First-principles data

Cd$_3$MgSSe$_3$ (Pm) by LDA => calculated bandgap 0.94 eV
Y3Ag4InSe8 (C2/m), on the lattice of Y3Ag4InS8 by HSE06 => calculated bandgap 1.29 eV
Ti$_3$Cu$_4$ (I4/mmm), -1% (001) biaxial strain by PBEsol+DMFT => calculated bandgap 0.00 eV
AlSiS (R-3m), +0.75% (0001) biaxial strain by r2SCAN+rVV10 => calculated bandgap 1.26 eV